Simulation summary

## SrCaZnSbAs(130) slab in Cmc2<sub>1</sub>, #36, terminated by Ca over Zn, from the bulk band edges
r2SCAN+rVV10 results
E<sub>vac</sub> − E<sub>CBM</sub>: 2.48 eV

## β-trisilicon tetranitride, C<sub>N</sub>, 2c (1/3, 2/3, 0.25), at the chemical potentials most favorable to the defect
r2SCAN with HSE06 band edges results
defect formation energy ΔH<sub>D</sub>,q (q = +1, E<sub>F</sub> = E<sub>V</sub>): 0.84 eV
defect formation energy ΔH<sub>D</sub>,q (q = 0, E<sub>F</sub> = E<sub>V</sub>): 1.78 eV
defect formation energy ΔH<sub>D</sub>,q (q = -1, E<sub>F</sub> = E<sub>V</sub>): 4.42 eV

## yttrium aluminum germanide (Y<sub>2</sub>AlGe<sub>3</sub>) in Pnma, #62, (100) slab, terminated by Ge over Al
r2SCAN results
half the trace of the surface stress tensor (tensile positive): 0.6 N/m

## strontium gold tin selenide (SrAu<sub>2</sub>SnSe<sub>4</sub>) in I222, #23, Sn<sub>Sr</sub>, under the most favorable growth conditions for the defect
r2SCAN+rVV10 with HSE06 band edges results
remark: further charges may be stable
defect formation enthalpy with the Fermi energy at midgap: 0.58 eV

## Ag<sub>2</sub>SnTe<sub>2</sub>Se in Cmc2<sub>1</sub>, #36, F<sub>Te</sub>, under the most favorable growth conditions for the defect
r2SCAN+rVV10 with HSE06 band edges results
remark: further charges may be stable
defect formation energy ΔH<sub>D</sub>,q (q = +1, E<sub>F</sub> = E<sub>V</sub>): 0.97 eV
defect formation energy ΔH<sub>D</sub>,q (q = -1, E<sub>F</sub> = E<sub>V</sub>): 1.60 eV

## CdS<sub>2</sub>O<sub>6</sub>F<sub>2</sub> (cadmium fluorosulfate) in P-3, #147
HSE06 results
calculated electronic band gap of a single layer: 6.72 eV

## Sr<sub>2</sub>Cu(AsO<sub>4</sub>)<sub>2</sub>(310) slab in C2/m, #12, terminated by 3 O over O
r2SCAN results
atom-projected moment m of the Cu atoms closest to the surface: 0.61 μB

## calcium antimonide (Ca<sub>2</sub>Sb) in I4/mmm, #139, Se<sub>Sb</sub>, under the most favorable growth conditions for the defect
r2SCAN+rVV10 with HSE06 band edges results
remark: further charges may be stable
defect formation enthalpy with the Fermi energy at midgap: 0.67 eV

## Sc5AsS4 in Immm, neutral Sc vacancy, site 4i at 0 0 0.2, Sc-rich
r2SCAN results
formation energy without structural relaxation: 1.00 eV
ΔM<sub>tot</sub>: 0.0 μB

## Cu<sub>3</sub>In<sub>3</sub>SiSe<sub>8</sub>(102) slab in P-4, #81, terminated by Se over Cu and CuSiSe, from the bulk band edges
r2SCAN+rVV10 results
ionisation energy: 5.42 eV

## Mo<sub>3</sub>Se<sub>4</sub>S<sub>2</sub> in P3m1, #156, V<sub>S</sub>, Wyckoff 1b, x = 1/3, y = 2/3, z = 0.27, at the chemical potential limit most favourable to the defect
r2SCAN+rVV10 with HSE06 band edges results
defect formation energy ΔH<sub>D</sub>,q (q = 0, E<sub>F</sub> = E<sub>V</sub>): 1.92 eV
defect formation energy ΔH<sub>D</sub>,q (q = -1, E<sub>F</sub> = E<sub>V</sub>): 2.63 eV
defect formation energy ΔH<sub>D</sub>,q (q = -2, E<sub>F</sub> = E<sub>V</sub>): 4.11 eV

## Cr<sub>2</sub>P<sub>5</sub>O<sub>16</sub>(100) slab in P2/c, #13, terminated by a half-occupied layer of O over a half-occupied layer of O and O, from the bulk band edges
HSE06 results
E<sub>vac</sub> − E<sub>CBM</sub>: 8.56 eV

## BiO(IO3) in Pca21, C on O's site, site 4a at 0.15 0.7 0.23, in equilibrium with the phases into which the crystal would decompose
r2SCAN+rVV10 with HSE06 band edges results
remark: further charges may be stable
defect formation energy ΔH<sub>D</sub>,q (q = +3, E<sub>F</sub> = E<sub>V</sub>): 3.69 eV
defect formation energy ΔH<sub>D</sub>,q (q = +2, E<sub>F</sub> = E<sub>V</sub>): 4.68 eV
defect formation energy ΔH<sub>D</sub>,q (q = +1, E<sub>F</sub> = E<sub>V</sub>): 6.84 eV
defect formation energy ΔH<sub>D</sub>,q (q = 0, E<sub>F</sub> = E<sub>V</sub>): 9.69 eV
defect formation energy ΔH<sub>D</sub>,q (q = -1, E<sub>F</sub> = E<sub>V</sub>): 11.10 eV
defect formation energy ΔH<sub>D</sub>,q (q = -2, E<sub>F</sub> = E<sub>V</sub>): 13.28 eV

## orthorhombic silver aluminium oxide, Cl<sub>O</sub>, Wyckoff position 4a (0.12, 0.17, 0.44)
HSE06 results
E(+1/0) - E<sub>VBM</sub>: 2.32 eV
E<sub>CBM</sub> - E(+1/0): 0.07 eV

## chalcopyrite CuGaS2 in I-42d, Cu and Ga on each other's sites, charge: 0
r2SCAN results
defect formation energy E<sub>form</sub> of a closely spaced antisite pair: 1.23 eV

## defect chalcopyrite zinc gallium telluride, V<sub>Ga</sub>, crystallographic site 2b, atomic coordinates (0, 0, 0.5)
r2SCAN+rVV10 with HSE06 band edges results
free-to-bound emission linewidth at 300 K (electron capture in charge state -2): 0.23 eV